We ran r2SCAN+rVV10 on NaAg2YBr6 [No. 146] and found that its valence-band separation E_v1 − E_v2 is 0.00 eV.